DFT results

We ran HSE06 on CsNdZnTe3 [Cmcm] (remark: 4f levels left out) and found that its theoretical band gap is 2.00 eV. We ran r2SCAN on Cs4ZnO3 [P21/c] and found that its net spin moment is 0.00 μ_B/atom. When ZnInPSe [R3m] is calculated with r2SCAN+rVV10, the formation energy is -0.57 eV per atom. When the point defect Vac(O)[0] in ordered Ni5Sn0.5Ge0.5O10B2 [P21/m] is calculated with r2SCAN+U, the ΔM_tot per vacancy is 0.00 μ_B. When the (010) surface of Hf2Ir [Pnma] is calculated with r2SCAN, the workfunction is 4.08 eV. We ran r2SCAN on interstitial P in Ti3Ga2N [P4132] (remark: with one N atom pushed out of its site) and found that its P binding energy (one added atom) is -2.98 eV and its relaxation volume Ω_rel of an interstitial phosphorus atom is 26.4 Å³. When Y4AsTe3 [Cmmm] (compare: mixture) is calculated with PBEsol, the V0 (PBEsol) is 27.14 Å^3/atom and the PBEsol formation enthalpy ΔHf at 0 K is -1.479 eV per atom. When Sr2NiNbO6 [I4/m] is calculated with r2SCAN (remark: the magnetic order is undecided), the largest atomic magnetic moment is 0.92 μ_B, the Js is 0.00 T, the modulus of the electron spin polarization P(EF) is 0.00 % and the energy gain of the FM state over the most stable alternative spin configuration is -1 meV per magnetic atom.